According to HSE06 on r2SCAN geometries, an O atom (bonded to 3 In at 2.02 to 2.11 Å) in InGaZnO4 in a low-density amorphous state at 4.75 g/cm³ (pristine, quenched model 3) (remark: such values missed their lab check; a learned potential made the glass) has a quadrupole coupling C_Q of ¹⁷O of 3.95 MHz.